{"formula": "InGaZnO4", "sg": "P2/m", "case": "Li on Zn's site next to N on O's site, with its cations ordered, on the O site with 2 Ga + 2 Zn neighbours at a mean 2.03 Å, net spin 0 μB at charge 0 and 1 μB at charge -1, in a metastable form at charge 0", "xc": "HSE06", "remark": "one charge is never the lowest (negative U); a lower electronic state was found", "(0/1-) charge transition level above the VBM [eV]": 0.27, "(0/1-) charge transition level below the CBM [eV]": 2.75}
{"formula": "CdMg3Te4", "sg": "#215", "case": "point defect Y_Mg, atomically ordered alloy", "xc": "DD-RSH-CAM", "remark": "the carriers may be the host's own; spin-orbit coupling matters here, and is left out; this method missed its lab check", "(1+/1-) charge transition level above the VBM [eV]": 2.92, "(1+/1-) charge transition level below the CBM [eV]": 0.44}